First-principles data

AsH3 on an a-SiO2 surface with an OH density of 4.1 nm⁻², associative (non-dissociative) adsorption at 0.69 nm⁻² by ωB97M-V//r²SCAN+rVV10 (remark: the same calculation in r2SCAN+rVV10 missed its lab check; one small patch, and a learned potential made the glass; the surface is metastable, as it has a lower form) => adsorption energy (negative if bound) -0.43 eV
SiH4 adsorbed on Si(111), with one CH3 on each top Si atom, coverage 0.87 per nm², intact by HSE06-D3//r²SCAN+rVV10 (remark: not checked against measurements) => adsorption energy (negative if bound) -0.18 eV
hexafluorobutadiene adsorbed on Ru(0001), with a full layer of H in fcc hollows, associative (non-dissociative) adsorption at 0.99 nm⁻² by r²SCAN+rVV10 (remark: not checked against measurements; at best metastable, as a reacted form is lower in r2SCAN+rVV10) => adsorption energy (negative if bound) -0.60 eV
SiH2(NHtBu)2 adsorbed on amorphous HfO2 with 6.7 OH per nm², associative (non-dissociative) adsorption at 0.42 nm⁻² by rev-vdW-DF2//r²SCAN+rVV10 (remark: not checked against measurements; one small patch, and a learned potential made the glass) => adsorption energy (negative if bound) -1.06 eV
HfI4 on non-crystalline Si3N4 with surface densities of 4.3 NH2 and 4.3 NH per nm², associative (non-dissociative) adsorption at 0.86 nm⁻² by RPBE-D3//r²SCAN+rVV10 (remark: not checked against measurements; one small patch, and a learned potential made the glass; the surface is metastable, as it has a lower form; at best metastable, as a reacted form is lower in r2SCAN+rVV10) => adsorption energy (negative if bound) -1.82 eV
Co(acac)2 adsorbed on hydroxylated α-Al2O3(0001), with 15.3 bridging OH per nm², coverage 0.73 per nm², intact by ωB97M-V//r²SCAN+rVV10 (remark: not checked against measurements) => adsorption energy (negative if bound) -2.04 eV